DFT results

| Crystal | Space group | Functional | Result |
|---|---|---|---|
| orthorhombic SrSb2Te8Se2 | C222_1 | DFT-r2SCAN | shear modulus 10 GPa; modulus of elasticity in tension 24 GPa |
| tetragonal Cu3InTe2I2 | P-4m2 | DFT-r2SCAN | shear modulus 18 GPa; modulus of elasticity in tension 49 GPa |
| hexagonal Gd6CoTe2 | P-62m | DFT-r2SCAN | shear modulus 25 GPa; modulus of elasticity in tension 64 GPa |
| Y5Si2B8 | P4/mbm | DFT-r2SCAN | shear modulus 106 GPa; modulus of elasticity in tension 249 GPa |
| orthorhombic CsDySb2Te5 | Pnma | r2SCAN+rVV10 | shear modulus 14 GPa |
| Hf2TiSnC2 | P63/mmc | DFT-r2SCAN | shear modulus 117 GPa; modulus of elasticity in tension 284 GPa |
| orthorhombic Al2CO | Pmc2_1 | DFT-r2SCAN | shear modulus 96 GPa; modulus of elasticity in tension 242 GPa |
| cubic Mg3MnO4 | Pm-3m | r2SCAN+U | shear modulus 110 GPa; modulus of elasticity in tension 268 GPa |
| hexagonal NbWC2 | P-6m2 | DFT-r2SCAN | shear modulus 196 GPa; modulus of elasticity in tension 491 GPa |
| monoclinic CrSiP2ON5 | Cm | DFT-r2SCAN | shear modulus 189 GPa; modulus of elasticity in tension 456 GPa |
| monoclinic Ti7Pd9Sb9 | C2 | DFT-r2SCAN | shear modulus 39 GPa; modulus of elasticity in tension 105 GPa |
| NaTiWCo2As3 | P3m1 | DFT-r2SCAN | shear modulus 45 GPa; modulus of elasticity in tension 114 GPa |
| monoclinic Pb4Sn2TaAsO13 | Pc | DFT-r2SCAN | shear modulus 78 GPa; modulus of elasticity in tension 198 GPa |
| monoclinic La5Bi2O12 | C2/m | DFT-r2SCAN | shear modulus 47 GPa; modulus of elasticity in tension 124 GPa |
| Cs2ZnBr4 | Pnma | r2SCAN+rVV10 | shear modulus 7 GPa; modulus of elasticity in tension 18 GPa |
| BeAl2SiO6 | Pnma | DFT-r2SCAN | shear modulus 171 GPa; modulus of elasticity in tension 418 GPa |